molybdenum (Im-3m, No. 229), in biaxial tension in (100), equal strains in the plane, free along its normal / DFT (r2SCAN) / minimum phonon frequency over q-points commensurate with a small supercell at a biaxial strain of 8% (excluding acoustic modes at Γ, imaginary given as negative): 2.49 THz
germanium (Fd-3m, No. 227), under a constant hydrostatic pressure of 8 GPa, in tension along [100], other stresses relaxed, stress and strain counted from the hydrostatic state / DFT (r2SCAN) (remark: past the first instability in r2SCAN) / minimum phonon frequency over q-points commensurate with a small supercell at a tensile strain of 22.5% (excluding acoustic modes at Γ, imaginary given as negative): 1.33 THz
tantalum nitride (P-6m2, No. 187), WC-type structure, in uniaxial strain normal to (0001), lateral lattice held / DFT (r2SCAN) (remark: past the first instability in r2SCAN) / minimum phonon frequency over q-points commensurate with a small supercell at a tensile strain of 15% (excluding acoustic modes at Γ, imaginary given as negative): -1.78 THz / minimum phonon frequency over q-points commensurate with a small supercell at a tensile strain of 18% (excluding acoustic modes at Γ, imaginary given as negative): -7.21 THz / minimum phonon frequency over q-points commensurate with a small supercell at a tensile strain of 27% (excluding acoustic modes at Γ, imaginary given as negative): -13.77 THz
Al (Fm-3m), in shear on (001) along [100], other stresses relaxed / DFT (r2SCAN) / min. phonon freq. (10.5% shear strain, small-supercell q-points, excl. Γ acoustic modes, imaginary if < 0): 3.01 THz / min. phonon freq. (14% shear strain, small-supercell q-points, excl. Γ acoustic modes, imaginary if < 0): 2.10 THz
tungsten disilicide (I4/mmm, No. 139), C11b structure, in shear on (110) along [1-11], other stresses relaxed / DFT (r2SCAN) / min. phonon freq. (21% shear strain, small-supercell q-points, excl. Γ acoustic modes, imaginary if < 0): 0.32 THz
tungsten (Im-3m, No. 229), in uniaxial strain normal to (110), lateral lattice held / DFT (r2SCAN) / minimum phonon frequency over q-points commensurate with a small supercell at a tensile strain of 15% (excluding acoustic modes at Γ, imaginary given as negative): 1.99 THz / minimum phonon frequency over q-points commensurate with a small supercell at a tensile strain of 21% (excluding acoustic modes at Γ, imaginary given as negative): 0.69 THz
Pt (Fm-3m), in shear on (001) along [110], other stresses relaxed / DFT (r2SCAN) (remark: a lower, probably false magnetic state was set aside) / min. phonon freq. (3.5% shear strain, small-supercell q-points, excl. Γ acoustic modes, imaginary if < 0): 1.91 THz
aluminum nitride (P63mc, No. 186), wurtzite structure, under a constant hydrostatic pressure of 4 GPa, in tension along [0001], other stresses relaxed, stress and strain counted from the hydrostatic state / DFT (r2SCAN) / minimum phonon frequency over q-points commensurate with a small supercell at a tensile strain of 15% (excluding acoustic modes at Γ, imaginary given as negative): 4.72 THz
TiSi2 (Fddd), C54 structure, axes b < a < c, in tension along [101], other stresses relaxed / DFT (r2SCAN) / minimum phonon frequency over q-points commensurate with a small supercell at a tensile strain of 15% (excluding acoustic modes at Γ, imaginary given as negative): 3.55 THz
ruthenium aluminide (Pm-3m, No. 221), in shear on (123) along [-1-11], other stresses relaxed / DFT (r2SCAN) (remark: past the first instability in r2SCAN) / min. phonon freq. (21% shear strain, small-supercell q-points, excl. Γ acoustic modes, imaginary if < 0): -1.58 THz / min. phonon freq. (24.5% shear strain, small-supercell q-points, excl. Γ acoustic modes, imaginary if < 0): -2.90 THz